YGaAlN3 (yttrium gallium aluminum nitride) in P2_1, no. 4, (100) surface plane, film thickness 10.2 Å
functional: HSE06@PBE
calculated E_g^dir: 2.937 eV

HfZrS2Se2 in Cm, sheet, 3 layers
functional: HSE06@PBE
calculated E_g^dir: 1.354 eV

In2GaAs3 in P3m1, (11-20) surface, 6.4 Å film
functional: HSE06
calculated E_g^dir: 1.423 eV

BiSbTe3 in P2_1/m, no. 11, 2D sheet, 1L nanosheet
functional: PBE+D4
calculated E_g^dir: 1.077 eV